First-principles data

hybrid DFT (HSE06) gives the point defect Cl$_{i}$ in InP a distance from the Cl atom to its nearest neighbour, P (charge +1) of 2.17 Å.